Simulation summary

[DFT-PBEsol] BeCu3Mg2 in P63/mmc, (10-10)-oriented surface: WF = 3.96 eV